| Compound | Space group | Method | Average volume per atom [Å³ per atom] |
|---|---|---|---|
| Ba2HfZrAu4Ga4 | Imm2 | r²SCAN | 22.9 |